First-principles data

Within r²SCAN+rVV10, a film of trigonal CaCd₂P₂(0001) on cubic Si(111) is found to have a minimum distance across the interface d_min of 2.32 angstrom.

the rock salt-type ZrN(110)/Ru(0001) interface was studied in r²SCAN+rVV10, where its work of separation (WoS) equals 3.56 J/m2, its effective work of adhesion min(W_sep, 2γ_metal) equals 3.56 J/m2, its contact angle θ equals 84.3 degrees and its interface spacing equals 2.19 angstrom.